With LDA, we obtain for β-disodium disulfide (space group P63/mmc, #194) a bulk modulus of 32 GPa.
With HSE06, we obtain for the (010) laurionite-type BaHOCl surface (slab thickness = 11.9 Å) a calculated lowest direct bandgap of 5.687 eV.
Calculations on a neutral Te vacancy in AuAsTe (space group Pnma) (24-atom cell) with AM05 yield a D(E) averaged from about 0.4 eV below to about 0.4 eV above E_F of 0.361 states/eV per atom.
With HSE06, we obtain for Cd substituting for Ni in BiNiF6 (space group R-3) (1 in 4) (remark: doubtful: the cells may differ in a second way, such as a distortion that only some of them made, so their differences needn't come from the stated change) a maximum local spin moment of 0.909 μB.
Experiment gives undoped BeSe (F-43m) a band gap of 4.0 eV. Calculations on a tin-for-selenium substitution (Sn_{Se}) in B3 beryllium selenide (1 of 27 replaced) with HISS yield a calculated largest E_g near the Fermi energy of 1.105 eV, a calculated energy separation between the highest filled and lowest empty states of 0.000 eV, a total spin magnetic moment of the cell of 2 μB and a maximum local spin moment of 0.368 μB.
With HSE06, we obtain for the (010) Ga2Si2O7 surface (space group P21/c, #14) (slab thickness = 14.1 Å) a calculated lowest direct bandgap of 4.752 eV.
Calculations on In3Se2S2 (space group Imma) with PET-MAD-S 1.6 (machine-learned potential) yield a modulus of rigidity (Hill average) of 15.28 GPa, a modulus of elasticity (Hill average) of 42.06 GPa, an ω_max(Γ) of the simulation cell of 262.4 cm-1, a Poisson's ratio from the Hill-averaged bulk and shear moduli of 0.377, a speed of sound (longitudinal, polycrystalline) of 3.852 km s⁻¹ and a polycrystalline transverse sound velocity of 1.714 km s⁻¹.
With PET-OMat-S (machine-learned potential), we obtain for InAl2P2Sb (space group Imm2, #44) a V/N of 25.4 Å3/atom.
Calculations on the (10-10) Co4ZnGa3 surface (space group R-3m, #166) (slab thickness = 3.5 Å) with PBEsol yield a total magnetic moment per atom of 0.55 μ_B/atom.
Calculations on La4YGa5 (space group P4/mmm) with AM05 yield a D(E) averaged from about 0.2 eV below to about 0.2 eV above E_F of 0.582 states/eV per atom.
Calculations on wolframite indium orthotantalate (space group P2/c, #13) with optB86b-vdW yield a calculated largest E_g near the Fermi energy of 3.689 eV and a calculated energy separation between the highest filled and lowest empty states of 3.689 eV.
With r²SCAN, we obtain for Se substituting for Cd in Cd2SnO4 (space group Pbam) (1 in 8) a cell parameter a of 5.641 angstrom, a cell parameter along the b axis of 10.11 angstrom, a c of 3.195 angstrom, an average distance from the dopant site to its 6 nearest neighbors of 2.443 angstrom and an atomic volume change ΔΩ/Ω_0 of 2.535 %.
With MS-B86bl, we obtain for the (010) surface of CrAs2 (space group Cmc21) (22.7 Å film) an E_vac − E_F of 4.79 eV.
Calculations on the (010) Sc2BiSbO8 surface (space group Cmmm, #65) (slab thickness = 6.9 Å) with HISS (remark: doubtful: it includes the strain energy of another functional's geometry) yield a surface energy per unit area of 0.66 J m⁻².
Calculations on CsKSSe (space group P3m1, #156) with PBEsol yield a modulus of rigidity (Hill average) of 8.12 GPa, a modulus of elasticity (Hill average) of 20.90 GPa, a second-order elastic constant C11 of 30.19 GPa, a second-order elastic constant C12 of 16.61 GPa, a second-order elastic constant C13 of 10.03 GPa and a second-order elastic constant C33 of 19.94 GPa.
Calculations on the (100) SrBe2N2 surface (space group I4/mcm, #140) (slab thickness = 5.6 Å) with r²SCAN yield an ionization potential (IP) of 4.30 eV.
With HSE06, we obtain for the (010) Mg4La2PtPd surface (space group Amm2, #38) (slab thickness = 4.3 Å) (remark: doubtful) an E_vac − E_F of 2.75 eV.
With N12, we obtain for Hf2ZrTiTe8 (space group C2/m, #12) (remark: doubtful: it includes the strain energy of another functional's geometry) a ΔE_f of -0.76 eV per atom.
Calculations on HfMoSi4 (space group P4/mmm, #123) with PET-MAD-S 1.6 (machine-learned potential) yield a bulk modulus of 153 GPa.
Calculations on an yttrium-for-strontium substitution (Y_{Sr}) in Sr2ScBiO6 (space group P21/c, #14) (1 of 8 replaced) with r²SCAN yield a ΔE_sub of -1.27 eV.
With SevenNet-l3i5 (machine-learned potential), we obtain for a neutral titanium antisite on the lanthanum site (Ti_{La}) (site 2 of 3) in La3Ti4O12 (space group Amm2, #38) (vs. pure elements, 38 atoms/cell) a formation energy E_f of 3.59 eV.
Calculations on the (11-20) SrAgP surface (space group P63/mmc, #194) (slab thickness = 8.7 Å) with HSE06 yield a calculated bandgap energy of 0.90 eV.
Calculations on In2GaAl2As5 (space group C2) with SevenNet-0 (machine-learned potential) yield a Debye temperature from elastic constants of 252.7 K.
With PBEsol, we obtain for a (110)-oriented film of ScPt (thickness: approx. 14 Å) an E_vac − E_F of 3.67 eV.
With r²SCAN, we obtain for MgTi4InN2 (space group P-6m2, #187) a V/N of 14.5 Å3/atom.
Calculations on Mg15CuPb8 (space group F-43m) with WC yield a D(E) averaged from about 0.4 eV below to about 0.4 eV above E_F of 0.169 states/eV per atom.
With r²SCAN, we obtain for the (11-20) BaAgBi surface (space group P-6m2, #187) (slab thickness = 4.9 Å) a surface energy per unit area of 0.62 J m⁻².
With r²SCAN, we obtain for Ta5Mo4Fe (space group P4/mmm, #123) a cell parameter a of 3.197 angstrom and a c of 15.88 angstrom.
Calculations on the (10-11) surface of Ir3Sn4 (space group R-3m) (7.1 Å film) with HSE06 yield a calculated bandgap energy of 0.00 eV.
Calculations on the (010) Mg2Zn3SSe4 surface (space group Imm2, #44) (slab thickness = 8.1 Å) with PBEsol yield an electron affinity of 3.78 eV.
Calculations on Zr substituting for Ac in AcScO3 (space group Imma) (1 in 8) with HSE06 yield a calculated largest E_g near the Fermi energy of 3.960 eV, a calculated energy separation between the highest filled and lowest empty states of 1.603 eV and a total spin magnetic moment of the cell of 1 μB.
With r²SCAN, we obtain for a zinc-for-gallium substitution (Zn_{Ga}) in Sc2GaAlN4 (space group Pm, #6) (1 of 4 replaced) a ΔE_sub of 2.54 eV.